Computed values

TaNbP2 (space group Pmm2), Pmm2 order with 38% unlike pairs by PET-OMAD-S (machine-learned potential) -> energy per atom referenced to the Pmm2-ordered phase with 25% unlike pairs -0.734 meV per atom